First-principles data

When ScTaBO (P-6m2) is calculated with GGA-PBE, the density of states within about 0.2 eV of the Fermi level is 0.229 states/eV per atom. We ran r²SCAN on Mn₃OPt (No. 115) (+0.8% [110] uniaxial strain) and found that its density of states within about 0.4 eV of the Fermi level is 0.388 states/eV per atom, its largest spin moment on one atom is 4.097 μB, its energy relative to the unstrained cell is 0.441 meV/atom and its uniaxial stress, positive in tension is 1.319 GPa.